Simulation summary

Q: What does r2SCAN+rVV10 give for an O atom (bonded to O and Si of the surface) of adsorbed atomic O on amorphous SiO2 surface at a coverage of 4.1 OH per nm² (coverage 0.69 per nm²) (remark: one small patch, and a learned potential made the glass; the surface is metastable, as it has a lower form; a bond of the surface opens)?
A: The O–O bond length to the surface is 1.47 Å, the adsorbate–substrate bond distance d(O–Si) is 1.68 Å and the vertical position with respect to the top non-H surface atom prior to adsorption is -2.0 Å.